Simulation summary

Compound & Symmetry & Method & Result \\
\hline
Na2SrCeBr8 & P2/m & r2SCAN+rVV10 & quadrupole coupling size (Sr) 59.4 MHz; highest NQR line (Sr) 9.74 MHz \\
orthorhombic CoF$_{8}$FeNa$_{2}$ & Cmmm & r2SCAN+U & quadrupole coupling size (Co) 124 MHz; highest NQR line (Co) 26.5 MHz; field gradient Vzz (Fe) -8.87 ×10²¹ V/m²; field gradient's asymmetry (Fe) 0.77 \\